Computed values

We ran RPBE on rescaled r2SCAN geometries on brittle cleavage along a (100) sheet of As solutes occupying Cu lattice sites in Cu (space group No. 225) (1 As per 4 primitive in-plane unit cells (planar density 3.92 × 10¹⁴ cm⁻²), electrically neutral cell, fracture plane between layers initially 1.79 Å apart) (remark: not checked against measurements) and found that its W_sep(with As) − W_sep(pure) per As atom for rigid cleavage is -0.89 eV, its rigid-block cohesive strength estimated at the separation of maximum traction in r2SCAN is 14.8 GPa and its relative change in cohesive strength vs. the pure crystal (estimated at the r2SCAN peak-stress separation) is -18.7 %.